First-principles data

| Compound | Symmetry | Case | Functional | Remark | Average DOS within approximately ±0.4 eV of the Fermi level [states/eV per atom] |
|---|---|---|---|---|---|
| Sc3ZrSn2 | P-4m2 | Nb substituting for Zr, 1 in 4 | DFT-PBEsol | - | 0.843 |
| yttrium iridium germanide (YIrGe) | Pnma | - | DFT-PBEsol | - | 0.427 |
| barium tantalum oxide (BaTa₄O₆) | P4/mmm | - | GAM | - | 0.206 |
| intermetallic Ca₂PtZn₃Ga₄ | P4̄m2 | - | r2SCAN+SOC | doubtful | 0.365 |